Simulation summary

## the reaction CH3Br* → CH3* + Br* on Mo(111)
rev-vdW-DF2 results
remark: this method missed its lab check
activation barrier relative to the adsorbed reactant: 0.10 eV
transition-state energy relative to the gas-phase reactant: -0.64 eV

## gas-phase reaction InMe2(NH2) → InMe(NH2) + Me
a collision-limit estimate on ωB97M-V//PBE0-D3(BJ) results
remark: not checked against measurements
log10 k_∞ (s⁻¹), upper bound, 200 °C: -11.6
log10 k_∞ (s⁻¹), upper bound, 300 °C: -6.3
log10 k_∞ (s⁻¹), upper bound, 400 °C: -2.6

## monoclinic ZrO2 in P21/c, interstitial Zr, charge +3, spin 1/2, about C1 symmetry, nucleus: O with 3 Zr at 2.01 to 2.10 Å, 4.0 Å from the atom with the most spin
HSE06 hybrid DFT results
¹⁷O Fermi contact term: -0.94 MHz
anisotropic ¹⁷O hyperfine coupling constant b (A∥ = a + 2b): -2.84 MHz
C_Q(¹⁷O): -1.14 MHz
η_EFG: 0.23
Voronoi spin population of the atom: 0.019 electrons
p contribution to the site's PAW-sphere spin magnetisation: 0.009 electrons

## Si(100)-(2×1), with one NH2 and one H on each dimer, and every NH2 on the same side of the row, band of the bend of NH bonded to Hf and Si (the higher in wavenumber of 2 such; one mode per cell) at the reacting site after the step N-H* + HfCl4 → N-HfCl3* + HCl, 1.2 nm² cell
rev-vdW-DF2 results
remark: not checked against measurements; the product may have lower forms
IR intensity per cell with the field normal to the surface: 27 km/mol

## low-density non-crystalline InGaZnO4 (mass density 5.53 g/cm³), O atom (bonded to 1 In, 1 Ga and 1 Zn; 3.76 Å from the defect) at interstitial H (charge -1; as H on metal; nearest metals In at 1.8 Å, In at 2.3 Å, Ga at 3.2 Å, Zn at 3.5 Å and Ga at 3.5 Å)
LAK on r2SCAN geometries results
remark: such values missed their lab check; a learned potential made the glass; usually not the lowest form at this charge
¹⁷O quadrupole coupling constant (C_Q): 5.24 MHz

## amorphous SiO2 with 4.1 OH per nm², reaction [C6H4N3]* + Ru(tmm)(CO)3 → [C6H4N3]Ru(tmm)(CO)2* + CO (Ru(tmm)(CO)3 = tricarbonyl(trimethylenemethane)ruthenium) at a full inhibitor layer of benzotriazole (bound by benzotriazole + OH* → C6H4N3* + H2O; 2.1 per nm²), 1.45 nm² cell
optB88-vdW//r2SCAN+rVV10 results
remark: not checked against measurements; from a constrained structure, not a true saddle; one patch of a glass that a learned potential made; the slab has a lower form; the true top may be higher
ΔE‡ relative to the separated reactants: 0.15 eV
ΔE‡ (from the adsorbed state): 1.20 eV

## Cu in #225, exchange of a solute Fe atom with a neighboring Cu vacancy, migration path of 2.53 Å, initial-to-final site vector (0, 0.5, 0.5) in crystal coordinates
DFT (PBEsol) results
remark: not checked against measurements
migration barrier: 0.77 eV

## gas-phase reaction La(NEtMe)3 + NH3 → La(NH2)(NEtMe)2 + HNEtMe
transition-state theory on PBE0-D3(BJ) results
remark: not checked against measurements; the saddle lies below the separated products; the reactants first form a complex; the barrier from the reactants' complex may be much higher; at the collision or kT/h limit
log10(k_obs/s⁻¹) under pseudo-first-order conditions, 100 Pa co-reactant, 200 °C: 7.0

## borophosphosilicate glass with three B and two P to 14 Si (modelled as Si28B6P4O75), one HF molecule, at one cell's bottleneck, in a ring of 9 Si, 2 B, 2 P and 13 O atoms, centred 2.33 Å from the nearest atom of the undisturbed glass, closest contact H to O 1.65 Å
r2SCAN+rVV10 results
remark: not checked against measurements; the glass is a bond-switching model; for the intact gas, which may also react with the glass
permeation barrier (highest point on the lowest-barrier path through the glass, relative to the free gas): -0.21 eV
migration barrier from the lowest-energy site to the highest saddle point on the most favorable path through the glass: 0.69 eV
ZPE correction to the activation energy of permeation: 0.08 eV

## rutile TiO2 codoped with 1 Al_Ti and 1 Ta_Ti per 8 f.u., lowest-energy config. found, fully strained (101) epi film on SnO2, SG P1, ideal rutile a, b, c axes
PBEsol on r2SCAN+rVV10 geometries results
remark: not checked against measurements; for one orientation of the dopants
site-averaged aa component of the Ti Born effective charge tensor: 5.19 e
average Ti Born charge Z* parallel to b: 5.16 e
mean titanium Born dynamical charge along c: 6.77 e
site-averaged aa component of the Al Born effective charge tensor: 3.49 e
average Al Born charge Z* parallel to b: 3.66 e
mean aluminum Born dynamical charge along c: 4.29 e

## hydrogenated amorphous silicon carbonitride (SiCN:H) with 39% H (modelled as Si36N22C28H54), reaction Si-N + HBr → Si-Br + H-N of one molecule with one Si-N bond, at one 1.77 Å bond picked as typical, with the attacked Si bonded to 1 N and 3 C, and the leaving N to 3 Si at angles of 113° and 119° to the bond
rev-vdW-DF2 on r2SCAN+rVV10 geometries results
remark: barely checked against measurements; the glass is a bond-switching model; probably about 0.2 eV too low, to judge by coupled cluster on molecules; the highest of 2 saddles
E_TS (vs. free gas + empty glass): 0.89 eV

## gas-phase reaction HF + cyclo[NHSiH2NHSiH2] → NH2SiH2NHSiH2F, second reactant: a molecular model of a silazane ring of two Si; surface modeled: silicon nitride
ωB97X-D3(BJ) results
remark: a structure keeps a stray imaginary mode
ΔS‡ (298 K, 1 bar, singlet path, vs. separated reactants): -136.2 J/(mol K)
vibrational zero-point component of Δ‡H on the singlet PES referenced to the separated reactants: 3.7 kJ mol⁻¹